formula & space group & system & method & remark & result \\
\hline
W₂TaHfC₄ & C2/m, monoclinic & - & PET-OMat-S (machine-learned potential) & - & shear modulus (Hill average) 196.3 GPa; Young's modulus (Hill average) 485.6 GPa; Poisson's ratio (Hill average) 0.237; longitudinal speed of sound in a polycrystal 6.282 km/s; transverse speed of sound in a polycrystal 3.688 km/s; elastic Debye temperature 544.9 K \\
ZnMg₂O₃ & P-3m1, trigonal & - & PBEsol & - & shear modulus (Hill average) 97.29 GPa; Young's modulus (Hill average) 244.9 GPa; elastic constant C11 319.9 GPa; elastic constant C12 99.14 GPa; elastic constant C13 88.52 GPa \\
Nb₂SeS & Fmm2, orthorhombic & - & SevenNet-l3i5 (machine-learned potential) & - & shear modulus (Hill average) 46.10 GPa; Young's modulus (Hill average) 124.8 GPa; highest zone-centre vibration of the computed cell 275.9 cm⁻¹; energy relative to the Pmm2 order with 25% unlike pairs 9.238 meV/atom; Poisson's ratio (Hill average) 0.354; longitudinal speed of sound in a polycrystal 5.348 km/s \\
Pd₃RuGe₄ & Pm, monoclinic & - & SevenNet-l3i5 (machine-learned potential) & - & shear modulus (Hill average) 27.56 GPa; Young's modulus (Hill average) 76.70 GPa; Poisson's ratio (Hill average) 0.392; longitudinal speed of sound in a polycrystal 4.125 km/s; transverse speed of sound in a polycrystal 1.742 km/s; elastic Debye temperature 231.5 K \\
AlGa₃BAs₅ & R3m, rhombohedral & - & PBEsol & - & shear modulus (Hill average) 45.30 GPa; Young's modulus (Hill average) 113.5 GPa; elastic constant C11 136.2 GPa; elastic constant C12 46.86 GPa; elastic constant C13 38.62 GPa; elastic constant C33 170.9 GPa \\
SnLa₂Cl₂ & R-3m, rhombohedral & - & optPBE-vdW & - & shear modulus (Hill average) 12.41 GPa; Young's modulus (Hill average) 31.60 GPa; elastic constant C11 65.39 GPa; elastic constant C12 19.95 GPa; elastic constant C13 12.56 GPa \\
BiLaBa₂O₆ & C2/m, monoclinic & - & r²SCAN & - & shear modulus (Hill average) 43.33 GPa; Young's modulus (Hill average) 115.4 GPa; Poisson's ratio (Hill average) 0.332; longitudinal speed of sound in a polycrystal 4.965 km/s; transverse speed of sound in a polycrystal 2.489 km/s \\
ZrHf₅N₂ & C2, monoclinic & - & SevenNet-0 (machine-learned potential) & - & shear modulus (Hill average) 38.21 GPa; Young's modulus (Hill average) 106.2 GPa; Poisson's ratio (Hill average) 0.389; longitudinal speed of sound in a polycrystal 4.220 km/s; transverse speed of sound in a polycrystal 1.797 km/s; elastic Debye temperature 231.8 K \\
CSi4 & I41/amd & - & PET-MAD-S 1.6 (machine-learned potential) & - & shear modulus (Hill average) 69.11 GPa; Young's modulus (Hill average) 173.3 GPa; elastic constant C11 187.8 GPa; elastic constant C12 53.15 GPa; elastic constant C13 90.83 GPa; elastic constant C33 228.6 GPa \\
InGeS₃ & C2/m, monoclinic & - & PET-OMat-S+D3(BJ) (machine-learned potential) & - & shear modulus (Hill average) 19.67 GPa; Young's modulus (Hill average) 49.89 GPa; Poisson's ratio (Hill average) 0.268 \\
PtCs₂Sb₂ & Cmcm, orthorhombic & - & r²SCAN & - & shear modulus (Hill average) 6.32 GPa; Young's modulus (Hill average) 16.72 GPa; Poisson's ratio (Hill average) 0.323; longitudinal speed of sound in a polycrystal 2.038 km/s; transverse speed of sound in a polycrystal 1.043 km/s \\
Ga₃AsBi₂ & P4/mmm, tetragonal & - & PET-OMAD-S (machine-learned potential) & - & shear modulus (Hill average) 5.39 GPa; Young's modulus (Hill average) 15.63 GPa; elastic constant C11 77.62 GPa; elastic constant C12 53.42 GPa; elastic constant C13 44.04 GPa; elastic constant C33 55.19 GPa \\
CrCu5 & Cmmm & - & MACE-MPA-0 (machine-learned potential) & - & shear modulus (Hill average) 40.52 GPa; Young's modulus (Hill average) 109.7 GPa; Poisson's ratio (Hill average) 0.354; longitudinal speed of sound in a polycrystal 4.686 km/s; transverse speed of sound in a polycrystal 2.230 km/s; elastic Debye temperature 321.3 K \\
Ga₃Pd₄MgCa₂ & P-4m2, tetragonal & - & PET-OMat-S (machine-learned potential) & - & shear modulus (Hill average) 16.67 GPa; Young's modulus (Hill average) 46.45 GPa; elastic constant C11 78.08 GPa; elastic constant C12 61.06 GPa; elastic constant C13 75.72 GPa; elastic constant C33 108.7 GPa \\
SnAl₂Rh₂ & P-3m1, trigonal & - & PET-OMAD-S (machine-learned potential) & - & shear modulus (Hill average) 56.41 GPa; Young's modulus (Hill average) 150.0 GPa; elastic constant C11 232.4 GPa; elastic constant C12 109.3 GPa; elastic constant C13 98.80 GPa; elastic constant C33 239.3 GPa \\
ZnPtSr₂ & R3m, rhombohedral & - & PET-MAD-S 1.6 (machine-learned potential) & - & shear modulus (Hill average) 15.32 GPa; Young's modulus (Hill average) 39.97 GPa; elastic constant C11 65.72 GPa; elastic constant C12 33.82 GPa; elastic constant C13 17.94 GPa; elastic constant C33 46.53 GPa \\
In₃P₂As & P-4m2, tetragonal & P-4m2 order with 44% unlike pairs & PET-OMAD-S (machine-learned potential) & - & shear modulus (Hill average) 29.26 GPa; Young's modulus (Hill average) 75.76 GPa; elastic constant C11 107.4 GPa; elastic constant C12 28.56 GPa; elastic constant C13 48.79 GPa; elastic constant C33 85.80 GPa \\
CaPbCu4O6 & Pmm2 & - & MACE-MPA-0 (machine-learned potential) & - & shear modulus (Hill average) 24.38 GPa; Young's modulus (Hill average) 63.87 GPa; Poisson's ratio (Hill average) 0.310; longitudinal speed of sound in a polycrystal 3.827 km/s; transverse speed of sound in a polycrystal 2.009 km/s; elastic Debye temperature 279.7 K \\
AuS₂Cl & C222₁, orthorhombic & - & PET-OMat-S+D3(BJ) (machine-learned potential) & - & shear modulus (Hill average) 8.15 GPa; Young's modulus (Hill average) 21.38 GPa; Poisson's ratio (Hill average) 0.312 \\
BiPdBaO₆ & P312, trigonal & - & SevenNet-0 (machine-learned potential) & - & shear modulus (Hill average) 28.85 GPa; Young's modulus (Hill average) 77.02 GPa; elastic constant C11 138.2 GPa; elastic constant C12 79.10 GPa; elastic constant C13 49.84 GPa; elastic constant C33 92.48 GPa \\
BaHgPb & P63/mmc & - & SevenNet-0 (machine-learned potential) & - & shear modulus (Hill average) 9.35 GPa; Young's modulus (Hill average) 25.06 GPa; elastic constant C11 42.05 GPa; elastic constant C12 25.78 GPa; elastic constant C13 18.76 GPa; elastic constant C33 30.54 GPa \\
Zn₂Cr₄CAs & P-3m1, trigonal & - & r²SCAN & doubtful & shear modulus (Hill average) 47.39 GPa; Young's modulus (Hill average) 119.5 GPa; elastic constant C11 141.8 GPa; elastic constant C12 61.62 GPa; elastic constant C13 51.02 GPa; elastic constant C33 139.2 GPa \\
rubidium(I) oxide (Rb₂O) & Pnma, orthorhombic & on the lattice of K2O & PBEsol & - & shear modulus (Hill average) 19.90 GPa; Young's modulus (Hill average) 53.38 GPa; Poisson's ratio (Hill average) 0.341; longitudinal speed of sound in a polycrystal 3.972 km/s; transverse speed of sound in a polycrystal 1.950 km/s \\
Mg2Be4Se3Te3 & P3m1 & - & PET-OMat-S (machine-learned potential) & - & shear modulus (Hill average) 25.79 GPa; Young's modulus (Hill average) 66.26 GPa; elastic constant C11 87.95 GPa; elastic constant C12 31.36 GPa; elastic constant C13 26.87 GPa; elastic constant C33 118.6 GPa \\